NaAgGa2O4 (R-3m), 1/1 superlattice by MACE-MPA-0 (machine-learned potential) → cell volume per atom 12.6 Å³ per atom